First-principles data

r2SCAN+D3(BJ) run on Sn2NbHfS8 in Pm, #6, nanosheet, N = 2 layers finished: mean nearest-neighbour distance = 2.517 Å, distance between the outermost atomic planes = 8.905 Å, average layer-to-layer distance = 5.891 Å
PBEsol run on Ti4TaRu in C2/m (remark: without LO-TO splitting) finished: highest-frequency Γ mode without LO–TO splitting = 270 cm^-1
r²SCAN run on Al5InN5As in P3m1, #156 finished: a = 3.276 Å, unit-cell edge length c = 16.53 Å
r2SCAN+rVV10 run on Al16Ir7Ti6 in Fm-3m, #225, iron replacing iridium (site 2 of 2), site fraction 1/7 finished: N(E) within ~0.4 eV of E_F = 0.507 states/eV per atom, spin polarization near the Fermi level = -17.11 %, net spin magnetic moment per cell = 2.689 μ_B, maximum local spin moment = 1.859 μ_B
r²SCAN run on CuPd2Ta(100) slab in I4/mmm, #139, 3.8 Å thick film finished: γ_surf = 2.2 J/m^2
HSE06 run on Al4CoRh5(110) slab in P4/mmm, #123, 4.2 Å thick film finished: N(E) within ~0.2 eV of E_F = 0.286 states/eV per atom, spin polarization near the Fermi level = 10.82 %, maximum local spin moment = 2.489 μ_B
vdW-DF2 run on VCs2F4(001) slab in I4/mmm, #139, 7.3 Å thick film (remark: not the ground state) finished: calculated E_gap = 0.0 eV
PBEsol run on NaBa2Ta3O9 in P-3m1, neutral Ba vacancy, 30-atom cell, from the pure elements (remark: doubtful) finished: formation enthalpy = 2.8 eV
AM05 run on ZnCuRbS2 in Cmme, #67 (remark: doubtful: it includes the strain energy of another functional's geometry) finished: formation energy per atom = -0.7 eV atom⁻¹
HSE06 run on Pd4CaP2(001) slab in P4_2/mnm, #136, 9.2 Å thick film finished: vacuum work function = 4.2 eV
r²SCAN run on Pt3NiPd8 in P1, #1 finished: N(E) within ~0.4 eV of E_F = 1.284 states/eV per atom, spin polarization near the Fermi level = -32.34 %, maximum local spin moment = 1.278 μ_B
LDA run on Cu2Sb3 in R-3c finished: N(E) within ~0.2 eV of E_F = 0.352 states/eV per atom
PBEsol run on PdUSb2 in P4/nmm, #129 finished: N(E) within ~0.4 eV of E_F = 1.774 states/eV per atom, maximum local spin moment = 1.773 μ_B
HSE06 run on RuWTaTi(110) slab in P4mm, #99, 8.9 Å thick film finished: N(E) within ~0.2 eV of E_F = 0.576 states/eV per atom
r²SCAN run on chalcopyrite cadmium tin arsenide, silver replacing tin, site fraction 1/8 finished: a = 6.124 Å, unit-cell edge length c = 11.98 Å, average distance from the impurity site to the 4 nearest atoms = 2.543 Å, change in average atomic volume = -1.091 %
HSE06 run on RuCoNi in I4mm (remark: doubtful: it includes the strain energy of another functional's geometry) finished: formation energy per atom = 0.0 eV atom⁻¹